Computed values

Q: What does r²SCAN give for rhombohedral VNiRu3Be3 in R-3m?
A: The atomic volume is 11.0 Å3/atom.